First-principles data

HSE06 on r2SCAN+rVV10 geometries predicts that (Si, Ce)-codoped t-Hf0.5Zr0.5O2 (P42/nmc) with dopants on 3.12% and 3.12% of cation sites, respectively (zero pressure, one Hf15Zr15SiCeO64 SQS) (remark: the same calculation in r2SCAN+rVV10 missed its lab check; the tetragonal cell is distorted, and is tetragonal only on average) has an energy difference from the polar Pca2_1 phase, E − E(Pca2_1) of -7.2 meV per formula unit. r2SCAN+rVV10 gives antipolar Pbca-HfO2 with 3.12% of the host cations replaced by aluminum and 3.12% by vanadium (zero pressure, one Hf30AlVO64 SQS) (remark: not checked against measurements) an energy difference from the polar Pca2_1 phase, E − E(Pca2_1) of -10.6 meV per formula unit. LDA predicts that (La, P)-codoped t-Hf0.5Zr0.5O2 (P42/nmc) with dopants on 3.12% and 3.12% of cation sites, respectively (zero pressure, one Hf15Zr15LaPO64 SQS) (remark: the same calculation in r2SCAN+rVV10 missed its lab check) has an energy difference from the polar Pca2_1 phase, E − E(Pca2_1) of -37.1 meV per formula unit. LDA gives P42/nmc tetragonal ZrO2, Tm on 18.8% of cation sites, compensating O vacancies on 4.69% of O sites (zero pressure, one Zr26Tm6O61 SQS) (remark: the same calculation in r2SCAN+rVV10 missed its lab check; the polar phase is strongly distorted; nearer to cubic than to tetragonal) an energy difference from the polar Pca2_1 phase, E − E(Pca2_1) of -84.1 meV per formula unit. r²SCAN gives tetragonal (P42/nmc) ZrO2 with Gd on 12.5% of the cation sites and F on 6.25% of the anion sites (stress-free, one quasi-random Zr28Gd4O60F4 cell) (remark: the same calculation in r2SCAN+rVV10 missed its lab check) an energy difference from the polar Pca2_1 phase, E − E(Pca2_1) of 13.2 meV per formula unit. r2SCAN+rVV10 predicts that t-phase (P42/nmc) HfO2 with Al and Y dopants on 3.12% and 3.12% of the cation sites and compensating vacancies on 1.56% of the O sublattice (zero pressure, one Hf30AlYO63 SQS) (remark: this method missed its lab check; the tetragonal cell is distorted, and is tetragonal only on average) has an energy difference from the polar Pca2_1 phase, E − E(Pca2_1) of 26.3 meV per formula unit. LDA predicts that antipolar orthorhombic (Pbca) Hf0.25Zr0.75O2 with Ba on 3.12% of the cation sites and compensating vacancies on 1.56% of the O sites (stress-free, one quasi-random Zr24Hf7BaO63 cell) (remark: not checked against measurements) has an energy difference from the polar Pca2_1 phase, E − E(Pca2_1) of -14.0 meV per formula unit. PBEsol gives t-phase (P42/nmc) HfO2 with La and Si dopants on 12.5% and 6.25% of the cation sites and compensating vacancies on 3.12% of the O sublattice (zero pressure, one Hf26La4Si2O62 SQS) (remark: the same calculation in r2SCAN+rVV10 missed its lab check; the tetragonal cell is distorted, and is tetragonal only on average) an energy difference from the polar Pca2_1 phase, E − E(Pca2_1) of -49.7 meV per formula unit. r²SCAN gives the tetragonal P42/nmc phase of HfO2 with Sr on 3.12% of the cation sublattice, 1.56% of O sites vacant for charge compensation and a further 1.56% vacant without compensation (zero pressure, one Hf31SrO62 SQS) (remark: the same calculation in r2SCAN+rVV10 missed its lab check; the tetragonal cell is distorted, and is tetragonal only on average) an energy difference from the polar Pca2_1 phase, E − E(Pca2_1) of 45.9 meV per formula unit. LDA predicts that HfO2 with the monoclinic P21/c structure, Pr acceptors on 6.25% of the cation sublattice, O-site vacancies (1.56%) providing charge compensation (zero pressure, one Hf30Pr2O63 SQS) (remark: not checked against measurements) has an energy difference from the polar Pca2_1 phase, E − E(Pca2_1) of -24.3 meV per formula unit. HSE06 on r2SCAN+rVV10 geometries predicts that antipolar Pbca-HfO2 with 3.12% of the host cations replaced by calcium and 6.25% by niobium (zero pressure, one Hf29Nb2CaO64 SQS) (remark: not checked against measurements) has an energy difference from the polar Pca2_1 phase, E − E(Pca2_1) of -13.3 meV per formula unit. HSE06 on r2SCAN+rVV10 geometries predicts that P42/nmc Hf0.5Zr0.5O2 with S replacing 1.56% of the anions (zero pressure, one Hf16Zr16O63S SQS) (remark: the same calculation in r2SCAN+rVV10 missed its lab check) has an energy difference from the polar Pca2_1 phase, E − E(Pca2_1) of 52.5 meV per formula unit. r2SCAN+rVV10 gives (Ga, V) co-doped monoclinic ZrO2 (P21/c) with 9.38% Ga and 9.38% V on the cation sites (zero pressure, one Zr26Ga3V3O64 SQS) (remark: not checked against measurements; the polar phase is strongly distorted) an energy difference from the polar Pca2_1 phase, E − E(Pca2_1) of -28.5 meV per formula unit. r2SCAN+rVV10 gives cation-anion co-doped ZrO2 (La on 6.25% of metal sites, H on 3.12% of anion sites) in the antipolar orthorhombic Pbca phase (zero pressure, one Zr30La2O62H2 SQS) (remark: not checked against measurements) an energy difference from the polar Pca2_1 phase, E − E(Pca2_1) of -7.4 meV per formula unit. PBEsol predicts that monoclinic (P21/c) HfO2 with Eu on 12.5% of the cation sites and compensating vacancies on 3.12% of the O sites (stress-free, one quasi-random Hf28Eu4O62 cell) (remark: not checked against measurements) has an energy difference from the polar Pca2_1 phase, E − E(Pca2_1) of -29.3 meV per formula unit. r2SCAN+rVV10 predicts that antipolar orthorhombic (Pbca) HfO2 with Ho on 18.8% of the cation sites and compensating vacancies on 4.69% of the O sites (stress-free, one quasi-random Hf26Ho6O61 cell) (remark: not checked against measurements; the polar phase is strongly distorted; a more distorted form of the stress-free antipolar phase is lower) has an energy difference from the polar Pca2_1 phase, E − E(Pca2_1) of 1.3 meV per formula unit. r2SCAN+rVV10 predicts that non-polar orthorhombic (Pbcn) ZrO2 with Se on 3.12% of the anion sites (no applied stress or strain, modeled with a Zr32O62Se2 cell) (remark: not checked against measurements) has an energy difference from the polar Pca2_1 phase, E − E(Pca2_1) of 67.4 meV per formula unit. LDA gives Hf0.5Zr0.5O2 with the monoclinic P21/c structure, Tm acceptors on 6.25% of the cation sublattice, O-site vacancies (1.56%) providing charge compensation (zero pressure, one Hf15Zr15Tm2O63 SQS) (remark: not checked against measurements) an energy difference from the polar Pca2_1 phase, E − E(Pca2_1) of -34.3 meV per formula unit. PBEsol gives monoclinic (P21/c) HfO2 with Gd on 12.5% of cation sites and F on 6.25% of anion sites (zero pressure, one Hf28Gd4O60F4 SQS) (remark: not checked against measurements) an energy difference from the polar Pca2_1 phase, E − E(Pca2_1) of -47.0 meV per formula unit. r2SCAN+rVV10 gives antipolar orthorhombic (Pbca) ZrO2 with Pr on 6.25% of the cation sites and compensating vacancies on 1.56% of the O sites (stress-free, one quasi-random Zr30Pr2O63 cell) (remark: not checked against measurements) an energy difference from the polar Pca2_1 phase, E − E(Pca2_1) of -6.9 meV per formula unit. HSE06 on r2SCAN+rVV10 geometries predicts that tetragonal (P42/nmc) Hf0.5Zr0.5O2 with Y on 6.25% of the cation sites and W on 3.12% of the cation sites (stress-free, one quasi-random Zr15Hf14Y2WO64 cell) (remark: the same calculation in r2SCAN+rVV10 missed its lab check) has an energy difference from the polar Pca2_1 phase, E − E(Pca2_1) of 27.9 meV per formula unit. r2SCAN+rVV10 predicts that t-phase (P42/nmc) ZrO2 with Al and Si dopants on 6.25% and 3.12% of the cation sites and compensating vacancies on 1.56% of the O sublattice (zero pressure, one Zr29Al2SiO63 SQS) (remark: this method missed its lab check; the polar phase is strongly distorted) has an energy difference from the polar Pca2_1 phase, E − E(Pca2_1) of -35.5 meV per formula unit. r²SCAN gives monoclinic (P21/c) Hf0.75Zr0.25O2 with La on 12.5% of the cation sites and compensating vacancies on 3.12% of the O sites (stress-free, one quasi-random Hf21Zr7La4O62 cell) (remark: not checked against measurements) an energy difference from the polar Pca2_1 phase, E − E(Pca2_1) of -18.4 meV per formula unit. LDA gives Hf0.25Zr0.75O2 with the monoclinic P21/c structure, Mg acceptors on 3.12% of the cation sublattice, O-site vacancies (1.56%) providing charge compensation (zero pressure, one Zr24Hf7MgO63 SQS) (remark: not checked against measurements) an energy difference from the polar Pca2_1 phase, E − E(Pca2_1) of -40.9 meV per formula unit. HSE06 on r2SCAN+rVV10 geometries predicts that tetragonal (P42/nmc) Hf0.5Zr0.5O2 with Ga on 3.12% of the cation sites and P on 3.12% of the cation sites (stress-free, one quasi-random Hf15Zr15GaPO64 cell) (remark: the same calculation in r2SCAN+rVV10 missed its lab check) has an energy difference from the polar Pca2_1 phase, E − E(Pca2_1) of -26.5 meV per formula unit. r²SCAN predicts that nonpolar orthorhombic Pbcn Hf0.5Zr0.5O2 co-doped with 6.25% Al on the cation sublattice and 3.12% F on the anion sublattice (zero pressure, one Hf15Zr15Al2O62F2 SQS) (remark: not checked against measurements) has an energy difference from the polar Pca2_1 phase, E − E(Pca2_1) of 22.6 meV per formula unit. LDA predicts that Hf0.5Zr0.5O2 with the monoclinic P21/c structure, Tm acceptors on 12.5% of the cation sublattice, O-site vacancies (3.12%) providing charge compensation (zero pressure, one Hf14Zr14Tm4O62 SQS) (remark: not checked against measurements) has an energy difference from the polar Pca2_1 phase, E − E(Pca2_1) of -17.0 meV per formula unit. PBEsol predicts that antipolar Pbca-HfO2 with 6.25% of the host cations replaced by calcium and 6.25% by tungsten (zero pressure, one Hf28Ca2W2O64 SQS) (remark: not checked against measurements) has an energy difference from the polar Pca2_1 phase, E − E(Pca2_1) of -14.6 meV per formula unit. PBEsol predicts that (Sc, Mo)-codoped t-HfO2 (P42/nmc) with dopants on 6.25% and 3.12% of cation sites, respectively (zero pressure, one Hf29Sc2MoO64 SQS) (remark: the same calculation in r2SCAN+rVV10 missed its lab check) has an energy difference from the polar Pca2_1 phase, E − E(Pca2_1) of 56.4 meV per formula unit. HSE06 on r2SCAN+rVV10 geometries predicts that P42/nmc tetragonal HfO2, Na on 6.25% of cation sites, compensating O vacancies on 4.69% of O sites (zero pressure, one Hf30Na2O61 SQS) (remark: the same calculation in r2SCAN+rVV10 missed its lab check; the tetragonal cell is distorted, and is tetragonal only on average) has an energy difference from the polar Pca2_1 phase, E − E(Pca2_1) of -42.4 meV per formula unit. PBEsol predicts that (Si, Ti) co-doped monoclinic ZrO2 (P21/c) with 3.12% Si and 3.12% Ti on the cation sites (zero pressure, one Zr30SiTiO64 SQS) (remark: not checked against measurements; the polar phase is strongly distorted) has an energy difference from the polar Pca2_1 phase, E − E(Pca2_1) of -50.5 meV per formula unit. r2SCAN+rVV10 predicts that monoclinic (P21/c) Hf0.75Zr0.25O2 with Ga on 6.25% of the cation sites and compensating vacancies on 1.56% of the O sites (stress-free, one quasi-random Hf23Zr7Ga2O63 cell) (remark: not checked against measurements) has an energy difference from the polar Pca2_1 phase, E − E(Pca2_1) of -38.8 meV per formula unit.